Computed values

When VRh2Ga [I4/mmm] is calculated with PBEsol, the bulk modulus is 238 GPa.